Computed values

1. Au (Fm-3m), Si_Au at the 60° 1/2⟨110⟩ dislocation, dislocation with b = 1/2⟨110⟩ lying along ⟨110⟩ in the (111) slip plane, defect–image distance 8.7 Å along the line: RPBE on PBEsol geometries (remark: the same calculation in r2SCAN missed its lab check in other metals) segregation energy to the dislocation, sign chosen so that positive means attraction 0.24 eV
2. GaN (P63mc), Sn on Ga's site at the threading edge (a-type) dislocation, Burgers vector 1/3⟨11-20⟩, line along [0001], glide plane (1-100), core structure: 8 ring, one defect per 10.4 Å of line: dielectric-dependent r2SCAN hybrid on r2SCAN geometries (remark: the same calculation in r2SCAN missed its lab check in Si; the clean core has a lower form, which was corrected for) defect–dislocation interaction energy at defect charge q = +1, with attraction counted as positive 1.20 eV
3. Si (Fd-3m), Ni on Si's site at the 90° Shockley partial, Burgers vector 1/6⟨112⟩, line along ⟨110⟩, glide plane (111), core structure: glide set, with the single-period reconstruction, one defect per 15.4 Å of line: dielectric-dependent r2SCAN hybrid on r2SCAN geometries (remark: the same calculation in r2SCAN missed its lab check; the clean core has a lower form, which was corrected for) dislocation binding energy with the Fermi level at the middle of the band gap, positive if attractive, defect charge -1 in the bulk and 0 at the dislocation core 1.64 eV
4. Ge (Fd-3m), Ge-site Mn impurity at the 90-degree Shockley partial dislocation, Burgers vector 1/6⟨112⟩, line along ⟨110⟩, glide plane (111), core structure: glide set, with the double-period reconstruction, one defect per 16.1 Å of line: dielectric-dependent r2SCAN hybrid on r2SCAN geometries (remark: the same calculation in r2SCAN missed its lab check in Si; an electronic state is unsure) dislocation binding energy with the Fermi level at the middle of the band gap, positive if attractive, defect charge -2 in the bulk and -1 at the dislocation core 1.07 eV